Al₅Bi₂AsSb₂ (R3m)
functional: PET-OMAD-S (machine-learned potential)
lowest optical phonon at the zone centre (negative if imaginary): 29.38 cm⁻¹

wurtzite-derived Zn₂PN₃, +2% (010) biaxial strain
functional: B1WC
calculated smallest direct gap: 4.635 eV